Simulation summary

The reaction Ru(tmm)(CO)3 → Ru(tmm)(CO)2* + CO (Ru(tmm)(CO)3 = tricarbonyl(trimethylenemethane)ruthenium) at a full inhibitor layer of bis(dimethylamino)dimethylsilane (bound by SiMe2(NMe2)2 + H* → SiC4H12N* + C2H7N; 2.0 per nm²), less one molecule per cell, on β-Si3N4(0001) with mixed OH/NH termination (6.0 and 6.0 groups per nm², respectively) (cell footprint 1.50 nm²) was studied in optB88-vdW//r2SCAN+rVV10 (remark: not checked against measurements; the reference layer relaxed to a lower form; the slab has a lower form), where its saddle-point energy relative to the isolated reactants equals 0.68 eV, its surface reaction barrier starting from the adsorbed state equals 1.60 eV, its inhibitor-induced shift in transition-state energy (inhibited minus uninhibited surface, each at its best site) equals -0.26 eV, its adsorbed-product state energy with respect to the isolated reactants equals 0.49 eV and its overall reaction energy, separated reactants to separated products equals 0.50 eV.

Within optB88-vdW//r2SCAN+rVV10, the reaction [C4H10N]* + Hf(NMe2)4 → NMe2* + [C4H10N]Hf(NMe2)3 (Hf(NMe2)4 = tetrakis(dimethylamido)hafnium) at a full inhibitor layer of butylamine (bound by BuNH2 + OH* → C4H10N* + H2O; 4.2 per nm²), less one molecule per cell, on amorphous HfO2 with 6.7 OH per nm² (1.19 nm² cell) (remark: not checked against measurements; from a constrained structure, not a true saddle; one patch of a glass that a learned potential made; the constraint may raise the top; the products lie above the transition state) is found to have a saddle-point energy relative to the isolated reactants of -0.30 eV.

The reaction Mo(C6H6)2 → C12H11Mo* + H* (by C-H scission) on clean cobalt (0001) surface (cell footprint 0.84 nm²) was studied in optB88-vdW//r2SCAN+rVV10 (remark: r2SCAN+rVV10 missed its lab check on barriers; a higher saddle may lie on the way; a structure isn't fully relaxed; crowded by its periodic images), where its saddle-point energy relative to the isolated reactants equals -1.06 eV.

The reaction O-H* + Ru(EtCp)2 → O-Ru(EtCp)* + EtCpH (Ru(EtCp)2 = bis(ethylcyclopentadienyl)ruthenium) at a full inhibitor layer of (dimethylamino)trimethylsilane (bound by SiMe3(NMe2) + H* → SiC3H9* + C2H7N; 3.9 per nm²), less one molecule per cell, on amorphous Ta2O5 film surface with an areal OH density of 4.7/nm² (cell footprint 1.27 nm²) was studied in HSE06-D3(BJ)//r2SCAN+rVV10 (remark: not checked against measurements; one patch of a glass that a learned potential made; the slab has a lower form), where its saddle-point energy relative to the isolated reactants equals 2.04 eV, its inhibitor-induced shift in transition-state energy (inhibited minus uninhibited surface, each at its best site) equals 1.95 eV, its adsorbed-product state energy with respect to the isolated reactants equals 1.38 eV and its overall reaction energy, separated reactants to separated products equals 2.07 eV.

Within PBE0-D3(BJ) on r2SCAN+rVV10 geometries, the reaction Si-N + HF → Si-F + H-N of one molecule with one Si-N bond in hydrogenated amorphous silicon carbonitride (a-SiCN:H, 21 at.% H, Si46N32C26H28 cell) (one site chosen for a low-lying product: 1.79 Å bond, attacked Si with 1 H and 3 N neighbors, leaving N with 3 Si neighbors, angles to the bond 89° and 120°) (remark: barely checked against measurements; the glass is a bond-switching model; this glass's gap and easiest reactions may be those of defects; probably about 0.2 eV too low, to judge by coupled cluster on molecules; the highest of 2 saddles) is found to have a transition-state energy relative to the gas-phase molecule and pristine glass of 0.21 eV and an energy barrier relative to the most stable pre-reaction complex at the bond of 0.81 eV.

The reaction Ta(NMe2)5 → Ta(NMe2)4* + NMe2* (Ta(NMe2)5 = pentakis(dimethylamido)tantalum) on clean molybdenum (110) surface (cell footprint 1.12 nm²) was studied in optB88-vdW//r2SCAN+rVV10 (remark: r2SCAN+rVV10 missed its lab check on barriers; the saddle covers only part of the step), where its saddle-point energy relative to the isolated reactants equals -1.02 eV.

The reaction O-H* + Ru(cymene)(chd) → O-Ru(chd)(cymene·H)* (Ru(cymene)(chd) = (1,3-cyclohexadiene)(p-cymene)ruthenium) on amorphous Al2O3 film surface with an areal OH density of 7.2/nm² (cell footprint 1.11 nm²) was studied in r2SCAN+rVV10 (remark: this method missed its lab check on barriers; a lower path may exist; an approximate top, which may be no true saddle; crowded by its periodic images; one patch of a glass that a learned potential made; the slab has a lower form), where its saddle-point energy relative to the isolated reactants equals 0.81 eV.

Within r2SCAN+rVV10, the reaction [C2H5O]* + MoCl5 → Cl* + [C2H5O]MoCl4 at a full inhibitor layer of ethanol (bound by EtOH → C2H5O* + ½ H2; 6.7 per nm²) on bare TiN(100) (1.78 nm² cell) (remark: not checked against measurements; from a constrained structure, not a true saddle) is found to have a saddle-point energy relative to the isolated reactants of 0.07 eV.

Within optB88-vdW//r2SCAN+rVV10, the reaction SiMe3(NMe2) → SiMe3* + NMe2* (with further changes of bonds; SiMe3(NMe2) = (dimethylamino)trimethylsilane) on clean (001) surface of C54-type TiSi2 (cell footprint 1.57 nm²) (remark: r2SCAN+rVV10 missed its lab check on barriers; the slab has a lower form) is found to have a saddle-point energy relative to the isolated reactants of -0.14 eV.

Within r2SCAN+rVV10, the reaction MoO2Cl2 → MoOCl2* + O* at a full inhibitor layer of 3-hexyne (bound by hexyne → C6H9* + ½ H2; 3.2 per nm²) on clean ruthenium (0001) surface (cell footprint 1.57 nm²) (remark: not checked against measurements; from a constrained structure, not a true saddle; the inhibitors move aside, over an unknown barrier; the top may be a constrained point on the way into the layer) is found to have a saddle-point energy relative to the isolated reactants of 0.12 eV and an inhibitor-induced shift in transition-state energy (inhibited minus uninhibited surface, each at its best site) of 3.18 eV.

The reaction [C4H11O3P]* + Ru(tmm)(CO)3 → [C4H11O3P]Ru(tmm)(CO)2* + CO (Ru(tmm)(CO)3 = tricarbonyl(trimethylenemethane)ruthenium) at a full inhibitor layer of butylphosphonic acid (bound by BuPO3H2 + OH* → PC4H10O3* + H2O; 4.5 per nm²), less one molecule per cell, on m-ZrO2(-111) hydroxylated with 4.5 bridging OH nm⁻² (cell footprint 1.33 nm²) was studied in optB88-vdW//r2SCAN+rVV10 (remark: not checked against measurements; from a constrained structure, not a true saddle; the reference layer relaxed to a lower form), where its saddle-point energy relative to the isolated reactants equals 1.56 eV and its surface reaction barrier starting from the adsorbed state equals 2.33 eV.

Within HSE06-D3(BJ)//r2SCAN+rVV10, the reaction Ru(C6H6)(chd) → Ru(C6H6)* + chd (Ru(C6H6)(chd) = (benzene)(1,3-cyclohexadiene)ruthenium) at a full inhibitor layer of (dimethylamino)trimethylsilane (bound by SiMe3(NMe2) + H* → SiC3H9* + C2H7N; 2.8 per nm²) on amorphous SiO2 film surface with an areal OH density of 4.1/nm² (cell footprint 1.45 nm²) (remark: not checked against measurements; a higher saddle may lie on the way; from a constrained structure, not a true saddle; one patch of a glass that a learned potential made; the constraint may raise the top; the slab has a lower form; the true top may be higher) is found to have a saddle-point energy relative to the isolated reactants of 4.07 eV, a surface reaction barrier starting from the adsorbed state of 4.75 eV and an inhibitor-induced shift in transition-state energy (inhibited minus uninhibited surface, each at its best site) of 3.35 eV.

Within optB88-vdW//r2SCAN+rVV10, the reaction [C2H3O2]* + Ru(tmm)(CO)3 → [C2H3O2]Ru(tmm)(CO)2* + CO (Ru(tmm)(CO)3 = tricarbonyl(trimethylenemethane)ruthenium) at a full inhibitor layer of acetic acid (bound by AcOH → C2H3O2* + ½ H2; 7.4 per nm²), less one molecule per cell, on clean tungsten (110) surface (cell footprint 1.48 nm²) (remark: not checked against measurements; a lower path may exist; an unconfirmed saddle) is found to have a saddle-point energy relative to the isolated reactants of 1.92 eV and a surface reaction barrier starting from the adsorbed state of 2.33 eV.

The reaction [C2H3O2]* + HfCp(NMe2)3 → NMe2* + [C2H3O2]Hf(C5H5)(NMe2)2* (HfCp(NMe2)3 = (cyclopentadienyl)tris(dimethylamido)hafnium) at a full inhibitor layer of acetic acid (bound by AcOH → C2H3O2* + ½ H2; 6.7 per nm²), less one molecule per cell, on clean copper (111) surface (cell footprint 1.48 nm²) was studied in r2SCAN+rVV10 (remark: not checked against measurements; an unconfirmed saddle), where its saddle-point energy relative to the isolated reactants equals 1.07 eV and its surface reaction barrier starting from the adsorbed state equals 1.83 eV.

Within r2SCAN+rVV10, the reaction Si-N + H2S → Si-SH + H-N of one molecule with one Si-N bond in hydrogenated amorphous silicon carbonitride (SiCN:H) with 39% H (modelled as Si36N22C28H54) (at one 1.73 Å bond picked as typical, with the attacked Si bonded to 2 N and 2 C, and the leaving N to 1 H and 2 Si at angles of 121° and 123° to the bond) (remark: barely checked against measurements; the glass is a bond-switching model; probably about 0.2 eV too low, to judge by coupled cluster on molecules; the attacked bond doesn't fully break) is found to have a transition-state energy relative to the gas-phase molecule and pristine glass of 1.50 eV and an energy barrier relative to the most stable pre-reaction complex at the bond of 1.83 eV.

Within r2SCAN+rVV10, the reaction O-H* + Ru(acac)3 → O-Ru(acac)2* + Hacac (Ru(acac)3 = tris(acetylacetonato)ruthenium) on amorphous TiO2 film surface with an areal OH density of 4.1/nm² (cell footprint 1.46 nm²) (remark: this method missed its lab check on barriers; one patch of a glass that a learned potential made; the saddle covers only part of the step) is found to have a saddle-point energy relative to the isolated reactants of -0.34 eV.

Within rev-vdW-DF2 on r2SCAN+rVV10 geometries, the reaction As-As + H2O → As-OH + H-As of one molecule with one As-As bond in amorphous-phase As2Se3 (lowest-lying among such bonds considered) (remark: barely checked against measurements; a learned potential made the glass; probably about 0.2 eV too low, to judge by coupled cluster on molecules; a higher saddle may lie on the way) is found to have a transition-state energy relative to the gas-phase molecule and pristine glass of 0.86 eV.

The reaction Si-CH3 + H2 → Si-H + CH4 of one molecule with one Si-CH3 bond in organosilicate glass (SiCOH) with CH3/Si = 1 (Si22C22O33H66 model) (representative scissile bond of 1.84 Å, attacked Si center bearing 3 O and 1 C, departing C bearing 3 H and 1 Si, angled 111°, 111° and 111° from that bond) was studied in rev-vdW-DF2 on r2SCAN+rVV10 geometries (remark: barely checked against measurements; the glass is a bond-switching model; other bonds change too; probably about 0.2 eV too low, to judge by coupled cluster on molecules), where its transition-state energy relative to the gas-phase molecule and pristine glass equals 2.96 eV and its energy barrier relative to the most stable pre-reaction complex at the bond equals 3.08 eV.

Within r2SCAN on r2SCAN+rVV10 geometries, the reaction Si-CH3 + HF → Si-F + CH4 of one molecule with one Si-CH3 bond in hydrogenated amorphous silicon-carbon alloy (a-SiC:H) with 42 at.% H (model composition Si40C44H60) (one representative site: d(Si–C) = 1.86 Å, attacked Si neighbors 4 C, leaving C neighbors 3 H + 1 Si, ∠Si–C–X = 107°, 113°, 114° from this bond) (remark: barely checked against measurements; the glass is a bond-switching model; other bonds change too; probably about 0.2 eV too low, to judge by coupled cluster on molecules) is found to have a transition-state energy relative to the gas-phase molecule and pristine glass of 1.77 eV and an energy barrier relative to the most stable pre-reaction complex at the bond of 1.72 eV.

Within r2SCAN+rVV10, the reaction Si-O + H2 → Si-H + H-O of one molecule with one Si-O bond in amorphous SiO2 with one OH group to six Si (modelled as Si36O75H6) (mean over 3 typical bonds) (remark: barely checked against measurements; the glass is a bond-switching model; probably about 0.2 eV too low, to judge by coupled cluster on molecules) is found to have a transition-state energy relative to the gas-phase molecule and pristine glass of 2.64 eV and an energy barrier relative to the most stable pre-reaction complex at the bond of 2.39 eV.

The reaction NH3(g) → NH2* + H* (dissociative adsorption; NH2 goes to the Si adatom and H to the Si rest atom) at an adatom and the nearest rest atom (bare Si and bare Si) on clean Si(111)-2×2 with adatoms (calculated in a cell of 1.54 square nanometers) was studied in r2SCAN+rVV10 (remark: this method missed its lab check on barriers; a spin crossing wasn't calculated), where its ΔETS (vs. separated reactants) equals -0.32 eV and its reverse activation energy equals 1.80 eV.

Within optB88-vdW//r2SCAN+rVV10, the reaction O-H* + HfCl4 → O-HfCl3* + HCl at a full inhibitor layer of aniline (bound by aniline + OH* → C6H6N* + H2O; 4.3 per nm²) on amorphous InGaZnO4 film surface with an areal OH density of 6.9/nm² (cell footprint 1.16 nm²) (remark: not checked against measurements; from a constrained structure, not a true saddle; one patch of a glass that a learned potential made; the slab has a lower form; the top may be a constrained point on the way into the layer) is found to have a saddle-point energy relative to the isolated reactants of 0.87 eV, a surface reaction barrier starting from the adsorbed state of 1.54 eV and an inhibitor-induced shift in transition-state energy (inhibited minus uninhibited surface, each at its best site) of 2.53 eV.